Computed values

Task: estimate the r2SCAN molecular dynamics result for the recoil ejection of O from the surface of bare wurtzite ZnO(101̄0) (O atom 0.99 Å below the topmost atom, with 4 O-Zn bonds to the surface, 8.016 eV recoil along the outward surface normal, 1.34 nm² cell, 0 K, single trajectory).
Answer: O height change z(5.56 fs) − z(0) 0.54 angstrom, O height change z(11.4 fs) − z(0) 1.08 angstrom, O height change z(16.59 fs) − z(0) 1.52 angstrom, O height change z(23.8 fs) − z(0) 2.05 angstrom, O height change z(33.14 fs) − z(0) 2.58 angstrom and O height change z(42.72 fs) − z(0) 3.02 angstrom